Simulation summary

Nb2VWC3 in R3m, (11-20) surface, 4.6 Å film
functional: DFT-HSE06
remark: doubtful: it includes the strain energy of another functional's geometry
surface energy: 3.1 J/m²

BaSrCuGe (112̄0) surface in R3m, 10.8 Å thick film
functional: DFT-PBEsol
surface energy: 0.6 J/m²

Hf₆C₃N₂O (100) surface in C2/m, 6.8 Å thick film
functional: DFT-r2SCAN
surface energy: 2.1 J/m²

In2BSb3 in I-4m2, (100) surface, 8.5 Å film
functional: HSEsol
remark: doubtful: it includes the strain energy of another functional's geometry
surface energy: 0.4 J/m²

TiAl3N4 in I4/mmm, (100) surface, 4.1 Å film
functional: PET-OMAD-S (machine-learned potential)
surface energy: 1.3 J/m²

Ti3Au5 in P4/mmm, (110) surface, 9.6 Å film
functional: MACE-MPA-0 (machine-learned potential)
surface energy: 1.1 J/m²

InAlPAs (010) surface in Cm, 4.1 Å thick film
functional: DFT-r2SCAN
surface energy: 0.6 J/m²

HfZr₃CN₃ (110) surface in P4mm, 11.4 Å thick film
functional: DFT-HSE06
remark: doubtful: it includes the strain energy of another functional's geometry
surface energy: 1.6 J/m²

TiNi₂Ga (110) surface in P4/mmm, 6.4 Å thick film
functional: DFT-r2SCAN
surface energy: 1.4 J/m²

CaPt₆B₂ (101̄1) surface in P6/mmm, 14.4 Å thick film
functional: DFT-r2SCAN
surface energy: 1.7 J/m²

ScAu4 in I4/m, (001) surface, 6.0 Å film
functional: DFT-HSE06
remark: doubtful: it includes the strain energy of another functional's geometry
surface energy: 1.4 J/m²

Ti₈Ta (110) surface in I4/mmm, 12.2 Å thick film
functional: PET-OMat-S (machine-learned potential)
surface energy: 1.4 J/m²

Ca2In3 in Fdd2, (100) surface, 8.1 Å film
functional: DFT-r2SCAN
surface energy: 0.7 J/m²

TaVB₄ (112̄0) surface in P6/mmm, 6.1 Å thick film
functional: HSE12s
remark: doubtful: it includes the strain energy of another functional's geometry
surface energy: 3.0 J/m²

SnS₂ (110) surface in I4̄2d, 6.1 Å thick film
functional: MS0
surface energy: 0.4 J/m²

Sr₄IrPd (001) surface in C2/c, 12.8 Å thick film
functional: r2SCAN+SOC
remark: doubtful: it includes the strain energy of another functional's geometry
surface energy: 0.4 J/m²

Al₂Cu (010) surface in P2₁/m, 7.0 Å thick film
functional: DFT-HSE06
remark: doubtful: it includes the strain energy of another functional's geometry
surface energy: 1.0 J/m²

L21 YPd₂Sn (110) surface, 4.7 Å thick film
functional: DFT-HSE06
remark: doubtful: it includes the strain energy of another functional's geometry
surface energy: 1.0 J/m²

HfPd5Cu2 in I4/mmm, (100) surface, 8.0 Å film
functional: PET-OMat-S (machine-learned potential)
surface energy: 1.6 J/m²

CaH2PbO2Br2 in Cm, (010) surface, 9.7 Å film
functional: r2SCAN+rVV10
remark: doubtful: it includes the strain energy of another functional's geometry
surface energy: 0.6 J/m²

Y₃CuAl₃Si₂ (101̄0) surface in P6̄2m, 5.9 Å thick film
functional: r2SCAN+SOC
surface energy: 1.3 J/m²

γ-FeSi₂ (110) surface, 7.6 Å thick film
functional: PET-OMAD-S (machine-learned potential)
surface energy: 1.8 J/m²

Ba₂Al (010) surface in C2/m, 4.5 Å thick film
functional: vdW-DF2
remark: doubtful: it includes the strain energy of another functional's geometry
surface energy: 0.4 J/m²

Ge₃O₄ (010) surface in Pbam, 20.9 Å thick film
functional: SG4
remark: doubtful: it includes the strain energy of another functional's geometry
surface energy: 0.3 J/m²

Ga₂Ge₂O₇ (010) surface in C2/m, 12.8 Å thick film
functional: SevenNet-0 (machine-learned potential)
surface energy: 0.7 J/m²

MnP-type PdSi in Pnma, (110) surface, 5.8 Å film
functional: DFT-r2SCAN
surface energy: 1.4 J/m²

Hf2FePtSb2 in I-42d, (110) surface, 4.4 Å film
functional: DFT-PBEsol
surface energy: 1.7 J/m²

ZrTiCu (100) surface in P4/nmm, 6.1 Å thick film
functional: r2SCAN+rVV10
surface energy: 2.3 J/m²

BaSr2Pd in Cmcm, (001) surface, 15.5 Å film
functional: WC
remark: doubtful: it includes the strain energy of another functional's geometry
surface energy: 0.4 J/m²

Y₄Ga₂N (001) surface in I4/mmm, 14.8 Å thick film
functional: DFT (LDA)
remark: doubtful: it includes the strain energy of another functional's geometry
surface energy: 0.8 J/m²

Zr₃Ta₂C₅ (100) surface in C2/m, 14.0 Å thick film
functional: DFT-PBEsol
surface energy: 4.4 J/m²

Cr₂NiB₂ (010) surface in Immm, 10.8 Å thick film
functional: TM
remark: doubtful: it includes the strain energy of another functional's geometry
surface energy: 3.9 J/m²